Computed values

Crystal; Symmetry; Case; Functional; Remark; Result; experimental value
La2Ru3RhGe4; #115; neutral lanthanum vacancy defect, 30 atoms per supercell; HSEsol; -; density of electronic states g(E) within roughly 0.4 eV on either side of the Fermi level 0.360 states/eV per atom; -
(11-20) ordered Na0.5Li0.5BeAs surface; #164; d_slab = 9.5 Å; hybrid DFT (HSE06); -; calculated band gap 1.85 eV; -
NiTi; P21/m; (001) surface, 18.6 Å film; rMS-RPBEl; -; work function Φ 3.79 eV; -
(110) MgZrZn2 surface; #123; d_slab = 10.9 Å; OFR2; doubtful: it includes the strain energy of another functional's geometry; specific surface energy 1.33 J/m^2; -
(10-10) La3AuAl3Si2 surface; #189; d_slab = 6.2 Å; DFT (r2SCAN); -; specific surface energy 0.94 J/m^2; -
LaAlS3; R-3c; -; hybrid DFT (HSE06); -; "theoretical density 4.291 g/cm^3; average nearest-neighbour interatomic distance 2.483 Å; a-axis length 6.746 Å; unit-cell edge length c 15.44 Å; avg. distance from La to its 6 NNs 3.048 Å; avg. distance from Al to its 6 NNs 2.398 Å"; -
Ba2AlGa3Se8; Pm; -; DFT (r2SCAN); -; ΔHf -1.35 eV atom⁻¹; -
Pd5Ag2; #15; substitutional lead impurity at the silver site, 12.5% Pb doping; vdW-DF-cx; -; density of electronic states g(E) within roughly 0.4 eV on either side of the Fermi level 1.237 states/eV per atom; -
Mg3IrZn8; Cm; -; BLYP; -; density of electronic states g(E) within roughly 0.4 eV on either side of the Fermi level 0.222 states/eV per atom; -
(100) WCo2Ni surface; #139; d_slab = 5.4 Å; hybrid DFT (HSE06); -; work function Φ 4.61 eV; -
(100) CdZn2SSe2 surface; #119; d_slab = 6.0 Å; HISS; -; electron affinity (EA) 3.48 eV; -
RuIr3; #139; substitutional cobalt impurity at the ruthenium site, 1 in every 8 substituted; DFT-PBEsol; doubtful; energy of substitution 0.20 eV; -
(101) Rh4Pt5Zn surface; #123; d_slab = 8.1 Å; DFT (r2SCAN); doubtful: it includes the strain energy of another functional's geometry; specific surface energy 2.15 J/m^2; -
Si4CSn2Ge; Cm; -; hybrid DFT (HSE06); -; calculated band gap 0.00 eV; -
CaMg3Bi3; R-3; -; DFT-PBEsol; -; "a-axis length 8.188 Å; unit-cell edge length c 21.98 Å"; -
(100) Au2In2Bi surface; #36; d_slab = 6.4 Å; PBEsol+D3(BJ); doubtful: it includes the strain energy of another functional's geometry; specific surface energy 1.18 J/m^2; -
Ge4S2SeTe; Cc; Bi substituting for Te, 1 in 4; TASK; -; "calculated largest energy gap near the Fermi level 0.467 eV; calculated gap between the highest occupied and lowest unoccupied levels 0.000 eV"; -
PdAu2In; #123; neutral palladium vacancy defect, 32 atoms per supercell, pure elements as reference; DFT-PBEsol; -; E_form 0.95 eV; -
(100) LuFe4Ge2 surface; #136; d_slab = 10.5 Å; HSE12; doubtful: it includes the strain energy of another functional's geometry; specific surface energy 1.76 J/m^2; -
BaAuIn2Ge; #42; -; WC; -; density of electronic states g(E) within roughly 0.4 eV on either side of the Fermi level 0.352 states/eV per atom; -
ordered In0.5Ga0.5P0.75As0.25; #6; neutral phosphorus on the arsenic site (next to 1 Ga and 3 In), 32 atoms per supercell; HSE12; -; "calculated largest energy gap near the Fermi level 1.647 eV; calculated gap between the highest occupied and lowest unoccupied levels 1.647 eV"; -
Cu8TiPt2; Cm; -; PET-OMat-S (machine-learned potential); -; ΔHf -0.15 eV atom⁻¹; -
MgLa2Al; P4/mmm; Si substituting for Al, 1 in 8; MGGAC; -; density of electronic states g(E) within roughly 0.4 eV on either side of the Fermi level 0.662 states/eV per atom; -
NiSn4; Ccce; -; DFT (r2SCAN); -; density of electronic states g(E) within roughly 0.4 eV on either side of the Fermi level 0.406 states/eV per atom; -
Hf3NbCN2; I4mm; (100) surface, 6.7 Å film; DFT (r2SCAN); -; "average nearest-neighbour interatomic distance 2.181 Å; slab thickness between the outermost nuclei 4.821 Å; minimum atomic pair distance r_min 2.039 Å"; -
SrTe2; #140; neutral strontium vacancy defect, 48-site supercell, μ_Te at the Te-rich limit; DFT-PBEsol; -; E_form 0.66 eV; -
(001) Sc2BiO surface; #129; d_slab = 8.3 Å; hybrid DFT (HSE06); -; work function Φ 3.04 eV; -
Rh3Ni; I4/mmm; (100) surface, 3.7 Å film; optPBE-vdW; doubtful; magnetic moment 0.33 μ_B/atom; -
(010) SrZrPdTe3 surface; #11; d_slab = 4.1 Å; DFT (LDA); -; E_vac − E_VBM 4.99 eV; -
BaSr2Zn; -; (110) slab, ~8 Å thick, indexed on the ordered crystal's axes, outermost Ba replaced by K; hybrid DFT (HSE06); -; calculated band gap 0.00 eV; -
Mo3Te4; R-3; -; DFT-PBEsol; -; calculated largest energy gap near the Fermi level 0.518 eV; band gap 0 eV (hR15, a metal, no gap)
(11-20) Au2SbTe surface; #166; d_slab = 8.1 Å; mTASK; -; work function Φ 4.50 eV; -